DFT results

Crystal; Space group; Case; Functional; Remark; Lattice thermal conductivity at 300 K with defect scattering from the mass difference only [W/(m K)]
ZnInGaO4; R3m; Ce on In's site, ordered model, charge +1, no free-carrier scattering, 1e20 defects/cm³, averaged over directions; r2SCAN + T-matrix and Boltzmann transport; "this method missed its lab check on dopants that give free carriers; the real, disordered material conducts heat much less well"; 23.7